At the PW91 level, an isolated sheet of boron nitride [P6̄m2, #187] (1 monolayer) shows a hole conductivity effective mass (directional harmonic mean) of 0.646 m_0. At the PBE+D3 level, a sheet of BiSbTe3 [P2/m] (1 layer) shows a hole conductivity effective mass (directional harmonic mean) of 0.627 m_0. According to r2SCAN, ordered Cs₀.₅Rb₀.₅O [Imm2, #44] has a hole conductivity effective mass (directional harmonic mean) of 1.972 m_0. At the r2SCAN level, MgCdZn4O6 [Cm] shows a hole conductivity effective mass (directional harmonic mean) of 0.674 m_0. At the r2SCAN level, Al1 As4 Ga5 Sb2 [P1, #1] shows a hole conductivity effective mass (directional harmonic mean) of 0.117 m_0 and a ΔH_mix relative to Ga₅AlSb₆ (C222) and Ga₅AlAs₆ (C222) of 21.33 meV/atom. At the PBEsol level, Al3 As2 P1 [Cc, #9] shows a hole conductivity effective mass (directional harmonic mean) of 0.273 m_0 and a ΔH_mix relative to AlP (F4̄3m) and AlAs (F4̄3m) of 3.105 meV/atom. According to GLLB-SC, Sr2CaF6 [P-3m1] (remark: doubtful) has a hole conductivity effective mass (directional harmonic mean) of 3.582 m_0. According to PW91, ordered Hf₀.₅Ti₀.₅S₂ [Pc, #7] has a hole conductivity effective mass (directional harmonic mean) of 0.368 m_0. At the LAK level, Al1 N3 Sc2 [C2/m, #12] shows a hole conductivity effective mass (directional harmonic mean) of 0.428 m_0. At the GLLB-SC level, an isolated sheet of ordered GaSe₀.₅S₀.₅ [P3m1, #156] (1 monolayer) shows a hole conductivity effective mass (directional harmonic mean) of 3.018 m_0. At the LDA level, SnHfO3 [R-3] shows a hole conductivity effective mass (directional harmonic mean) of 0.540 m_0. At the PBEsol level, Cr1 Na4 O8 S1 [Amm2, #38] shows a hole conductivity effective mass (directional harmonic mean) of 3.889 m_0, a highest phonon frequency at q = 0 for the cell used in the calculation of 1100 cm⁻¹ and a ΔH_mix relative to Na₂CrO₄ (Cmcm) and Na₂SO₄ (Cmcm) of 2.633 meV/atom.